At the r2SCAN+rVV10 level, TaCs3Sb8(11-1) (C2, no. 5) shows a surface energy of 0.2 J/m².

At the r2SCAN+rVV10 level, Be2SiTe4(121) (I-4, no. 82) shows a surface energy of 0.6 J/m².

At the r²SCAN level, Nb2H3(110) (Fdd2, no. 43) shows a surface energy of 1.1 J/m².

At the r²SCAN level, SnPdNa2(311) (F-43m, no. 216) (remark: perhaps lowered by a distortion) shows a surface energy of 0.4 J/m².

According to r²SCAN, Ga4GeSe4(111) (Pa-3, no. 205) has a surface energy of 0.5 J/m².

According to r²SCAN, the (011) surface of Ca2La2Ag2Se3S3 (Pmn21) has a surface energy of 0.6 J/m².

At the r²SCAN level, the (11-20) surface of K3Zn7TlSn6Sb10 (R3c) (another cut) (remark: perhaps lowered by a distortion) shows a surface energy of 0.4 J/m².

At the r²SCAN level, InCoMg(001) (P42/mmc, no. 131) shows a surface energy of 1.4 J/m².

At the r²SCAN level, ZnAgF5(10-1) (C2/c, no. 15) shows a surface energy of 0.4 J/m².

According to r²SCAN, SnAl2Ga3La3O14(11-21) (P321, no. 150) has a surface energy of 1.2 J/m².

At the r²SCAN level, Cs2WO6Te(001) (Pnma, no. 62) shows a surface energy of 0.2 J/m².

At the GGA-PBEsol level, AlMn2B2 MAB phase(041) shows a surface energy of 2.6 J/m².

According to r²SCAN, the (112) surface of MgHg2 (P4/nmm) has a surface energy of 0.4 J/m².

At the r²SCAN level, the (10-10) surface of MgTa3N4 (P-3m1) shows a surface energy of 2.1 J/m².

At the r²SCAN level, AlIr3Dy2(10-11) (R-3m, no. 166) shows a surface energy of 1.9 J/m².

At the r²SCAN level, OsFePb2O6(01-18) (R3, no. 146) (remark: may be polar) shows a surface energy of 0.9 J/m².